formula & system & functional & remark & result \\
\hline
F-43m CdTe host with phosphorus incorporated at 1.56% of the tellurium lattice positions (2.3×10²⁰ cm⁻³) & periodic array of neutral dopants, at the undoped r2SCAN+rVV10 lattice, no spin-orbit coupling & LAK on r²SCAN geometries & not checked against measurements & number of free holes contributed by each dopant atom 1 \\
SiGe (F-43m) at 6.25% Be occupancy of the Si site (1.5×10²¹ Be atoms per cm³) & ordered alloy, periodic array of neutral dopants, at the undoped r2SCAN lattice, no spin-orbit coupling & TASK on r²SCAN geometries & not checked against measurements & number of free holes contributed by each dopant atom 2 \\
Mg-doped InAlP$_2$ (P-4m2, 3.12% of In sites substituted, 3.4×10²⁰ cm⁻³) & ordered alloy, periodic array of neutral dopants, at the undoped r2SCAN lattice, no spin-orbit coupling & DFT-r2SCAN & not checked against measurements & number of free holes contributed by each dopant atom 1 \\
F-43m GaP host with germanium incorporated at 3.12% of the phosphorus lattice positions (7.7×10²⁰ cm⁻³) & periodic array of neutral dopants, at the undoped r2SCAN lattice, no spin-orbit coupling & HSE06 on r²SCAN geometries & not checked against measurements & number of free holes contributed by each dopant atom 1; calculated undoped band-gap energy E$_{g0}$ 2.262 eV \\
F-43m AlSb host with beryllium incorporated at 3.12% of the aluminum lattice positions (5.4×10²⁰ cm⁻³) & periodic array of neutral dopants, at the undoped r2SCAN+rVV10 lattice, no spin-orbit coupling & DFT-r2SCAN & not checked against measurements & number of free holes contributed by each dopant atom 1 \\
2H polytype of WSe$_2$ (P63/mmc) with antimony replacing 6.25% of the selenium (2.0×10²¹ dopant atoms per cm³) & bulk layered crystal, periodic array of neutral dopants, at the undoped r2SCAN+rVV10 lattice, no spin-orbit coupling & LAK on r²SCAN+rVV10 geometries & not checked against measurements & number of free holes contributed by each dopant atom 1 \\
F-43m AlP host with cadmium incorporated at 3.12% of the aluminum lattice positions (7.6×10²⁰ cm⁻³) & periodic array of neutral dopants, at the undoped r2SCAN lattice, no spin-orbit coupling & DFT-r2SCAN & not checked against measurements; one dopant per cell can't show mixed charge states & number of free holes contributed by each dopant atom 1 \\
SiGe (F-43m) at 6.25% Zn occupancy of the Ge site (1.5×10²¹ Zn atoms per cm³) & ordered alloy, periodic array of neutral dopants, at the undoped r2SCAN lattice, no spin-orbit coupling & LAK on r²SCAN geometries & not checked against measurements & number of free holes contributed by each dopant atom 2 \\
Tl-doped Si$_3$Ge (P-4m2, 2.08% of Si sites substituted, 7.5×10²⁰ cm⁻³) & ordered alloy, periodic array of neutral dopants, site beside 2 Si and 2 Ge, at the undoped r2SCAN lattice, site symmetry mm2, no spin-orbit coupling & TASK on r²SCAN geometries & not checked against measurements; another form is close in energy, and other methods may prefer it & number of free holes contributed by each dopant atom 1 \\
F-43m ZnTe host with nitrogen incorporated at 3.12% of the tellurium lattice positions (5.6×10²⁰ cm⁻³) & periodic array of neutral dopants, at the undoped r2SCAN+rVV10 lattice, no spin-orbit coupling & TASK on r²SCAN geometries & not checked against measurements & number of free holes contributed by each dopant atom 1 \\
F-43m GaP host with carbon incorporated at 1.56% of the phosphorus lattice positions (3.9×10²⁰ cm⁻³) & periodic array of neutral dopants, at the undoped r2SCAN lattice, no spin-orbit coupling & TASK on r²SCAN geometries & not checked against measurements & number of free holes contributed by each dopant atom 1 \\
heavily Be-doped 4H-SiC (P6_3mc) with 2.78% substitution on the Si sublattice (1.3×10²¹ cm⁻³) & periodic array of neutral dopants, site beside 4 C (hexagonal), at the undoped r2SCAN lattice, site symmetry 3m, no spin-orbit coupling & DFT-r2SCAN & not checked against measurements; another form is close in energy, and other methods may prefer it; one dopant per cell can't show mixed charge states & number of free holes contributed by each dopant atom 2 \\
F-43m AlAs host with beryllium incorporated at 1.56% of the aluminum lattice positions (3.4×10²⁰ cm⁻³) & periodic array of neutral dopants, at the undoped r2SCAN lattice, no spin-orbit coupling & LAK on r²SCAN geometries & not checked against measurements & number of free holes contributed by each dopant atom 1 \\